1. tetragonal ordered HfSi0.5Ge0.5 (P4/mmm, No. 123): PBEsol transverse acoustic velocity vT in polycrystalline form 2.128 km/s, Debye temperature from elastic constants 266.2 K
2. Ca3Ni7SiGe (R3m): MACE-MPA-0 (machine-learned potential) transverse acoustic velocity vT in polycrystalline form 2.733 km/s, Debye temperature from elastic constants 365.9 K
3. monoclinic ordered Cd0.75Zn0.25Te0.5Se0.5 (C2, No. 5): Stillinger-Weber (force field) transverse acoustic velocity vT in polycrystalline form 2.111 km/s, Debye temperature from elastic constants 227.3 K
4. orthorhombic NiPtSi2 (Pmn21, No. 31): r2SCAN transverse acoustic velocity vT in polycrystalline form 2.970 km/s, Debye temperature from elastic constants 413.9 K
5. orthorhombic Ta3TiCo12 (Immm, No. 71): EAM (force field) transverse acoustic velocity vT in polycrystalline form 2.506 km/s, Debye temperature from elastic constants 362.1 K
6. monoclinic Zr3MoVRuSi3 (Pm, No. 6): PET-OMat-S (machine-learned potential) transverse acoustic velocity vT in polycrystalline form 3.478 km/s, Debye temperature from elastic constants 454.1 K
7. orthorhombic Ca8BiAs3O2 (Amm2, No. 38): SevenNet-l3i5+D3(BJ) (machine-learned potential) transverse acoustic velocity vT in polycrystalline form 2.658 km/s, Debye temperature from elastic constants 309.1 K
8. orthorhombic Zr3NbTa2Au4 (Amm2, No. 38): PET-MAD-S 1.6 (machine-learned potential) transverse acoustic velocity vT in polycrystalline form 1.871 km/s, Debye temperature from elastic constants 234.6 K
9. MnCo5 (P4/mmm): PBEsol (remark: doubtful) transverse acoustic velocity vT in polycrystalline form 3.724 km/s, Debye temperature from elastic constants 567.7 K
10. SrPb2Te2Se (C2/m): MACE-MPA-0 (machine-learned potential) transverse acoustic velocity vT in polycrystalline form 1.785 km/s, Debye temperature from elastic constants 181.5 K
11. tetragonal Co3RuCu2Al6 (I4mm, No. 107): PET-OMat-S (machine-learned potential) transverse acoustic velocity vT in polycrystalline form 3.489 km/s, Debye temperature from elastic constants 498.7 K
12. orthorhombic ordered Sr0.5Ca0.5PdO3 (Amm2, No. 38): MACE-MPA-0 (machine-learned potential) transverse acoustic velocity vT in polycrystalline form 3.151 km/s, Debye temperature from elastic constants 455.0 K
13. monoclinic Nb8MnReMo2 (C2/m, No. 12): PET-OMat-S (machine-learned potential) transverse acoustic velocity vT in polycrystalline form 2.613 km/s, Debye temperature from elastic constants 340.5 K
14. monoclinic PbGe3O8 (P2, No. 3): MACE-MPA-0 (machine-learned potential) transverse acoustic velocity vT in polycrystalline form 3.416 km/s, Debye temperature from elastic constants 516.1 K
15. orthorhombic In2GaBP4 (Pmm2, No. 25): PET-OMAD-S (machine-learned potential) transverse acoustic velocity vT in polycrystalline form 3.042 km/s, Debye temperature from elastic constants 371.7 K
16. triclinic ordered WAl0.25In0.75O4 (P-1, No. 2): CHGNet 0.3.0 (machine-learned potential) transverse acoustic velocity vT in polycrystalline form 2.574 km/s, Debye temperature from elastic constants 374.0 K
17. orthorhombic Sc4Ni8Pt8ZnAu3 (Fmm2, No. 42): PET-OMat-S (machine-learned potential) transverse acoustic velocity vT in polycrystalline form 2.252 km/s, Debye temperature from elastic constants 303.3 K
18. monoclinic ordered In0.6Al0.4Sb0.2As0.8 (Cm, No. 8): MACE-MPA-0+D3(BJ) (machine-learned potential) transverse acoustic velocity vT in polycrystalline form 2.158 km/s, Debye temperature from elastic constants 240.1 K
19. ZnCd3SSe2Te (Amm2): PET-OMAD-S (machine-learned potential) transverse acoustic velocity vT in polycrystalline form 1.748 km/s, Debye temperature from elastic constants 194.7 K
20. trigonal TaSiGe (P3112, No. 151): HSE06 transverse acoustic velocity vT in polycrystalline form 3.675 km/s, Debye temperature from elastic constants 488.0 K
21. tetragonal Co4Pt5Ni (P4/mmm, No. 123): PBEsol transverse acoustic velocity vT in polycrystalline form 2.765 km/s, Debye temperature from elastic constants 391.1 K
22. monoclinic ordered ZrIrAl0.5Ga1.5 (Cm, No. 8): SevenNet-l3i5 (machine-learned potential) transverse acoustic velocity vT in polycrystalline form 1.255 km/s, Debye temperature from elastic constants 165.4 K
23. orthorhombic La4PdPtN4 (Cmmm, No. 65): vdW-DF3-opt2 transverse acoustic velocity vT in polycrystalline form 2.581 km/s, Debye temperature from elastic constants 329.4 K
24. Co3IrIn8 (P422): MACE-MPA-0 (machine-learned potential) transverse acoustic velocity vT in polycrystalline form 2.115 km/s, Debye temperature from elastic constants 260.2 K